compound & space group & case & functional & result \\
\hline
Mg2TeS & I-42d & - & HSE06 hybrid DFT & computed minimum direct energy gap 3.40 eV \\
CH2P2Cl4 & C2 & - & r2SCAN+D4 & total magnetic moment per atom 0.00 Bohr magnetons per atom \\
MnFe$_{3}$Co$_{4}$ & Im$\bar{3}$m & - & DFT (PBE) & formation energy -0.06 eV atom⁻¹ \\
Cs$_{4}$KGdTe$_{4}$ & I222 & - & DFT (PBE) & total magnetic moment per atom 0.70 Bohr magnetons per atom \\
Li4MoO5 & I4/m & - & r2SCAN meta-GGA & computed bandgap energy 2.29 eV \\
RaSr2Br6 & P-3m1 & - & r2SCAN+rVV10 & ρ$_{calc}$ 4.58 g/cc; energy relative to the most stable decomposition products 32 meV/atom; cohesive energy (E$_{coh}$) 4.03 eV atom⁻¹ \\
Gd(NO$_{3}$)(OH)$_{2}$ & P2$_{1}$ & - & r2SCAN+rVV10 & total magnetic moment per atom 0.00 Bohr magnetons per atom \\
scandium oxychloride & R$\bar{3}$m & - & r2SCAN+rVV10 & ρ$_{calc}$ 3.29 g/cc; energy relative to the most stable decomposition products -55 meV/atom; cohesive energy (E$_{coh}$) 6.14 eV atom⁻¹ \\
K2Te7 & P-1 & no spin & r2SCAN+rVV10 & modulus of elasticity in shear 8.1 GPa; Young's modulus (Y) 20.9 GPa \\
jacobsite (manganese ferrite) & - & element: Mn & PBEsol+U+V & average linear-response Hubbard U 7.29 eV; mean linear-response V (metal–ligand) 1.20 eV; d-orbital contribution to the valence band maximum from PBEsol+U+V 17 % \\
Mo2O5 & P-1 & - & r2SCAN+rVV10 & total magnetic moment per atom 0.00 Bohr magnetons per atom \\
W$_{4}$Si$_{8}$N$_{16}$Se$_{3}$ & P$\bar{1}$ & - & r2SCAN+rVV10 & volume 13.1 Å3/atom \\